Simulation summary

## wurtzite ZnO [P63mc], Sr on Zn's site, with the pure elements as reservoirs
HSE06 hybrid DFT results
remark: not checked against measurements
defect formation energy at mid-gap: -1.45 eV
equilibrium charge state for a mid-gap Fermi level: 0.00 e
formation energy (charge 0, Fermi level at VBM): -1.45 eV